First-principles data

Task: estimate the r²SCAN result for MoCoNi2(100) surface (#139) (film thickness 7.0 Å).
Answer: mean density of states in a window of roughly ±0.2 eV centred on EF 1.160 states/eV per atom

Q: What does r²SCAN give for Ca2Pd3AuAl4 (P-4m2)?
A: The unit-cell edge length a is 4.387 Å and the c-axis lattice parameter is 10.01 Å.

Q: What does SevenNet-l3i5 (machine-learned potential) give for the neutral Vac_Be defect (site 1 of 4) in ordered BeCd0.25Zn0.75Te2 (#156) (pure-element reservoirs, 48-atom supercell)?
A: The defect formation enthalpy ΔHf is 1.22 eV.

Q: What does GGA-PBEsol give for Fe2NiP(110) surface (#82) (film thickness 12.5 Å)?
A: The E_vac − EF is 4.79 eV.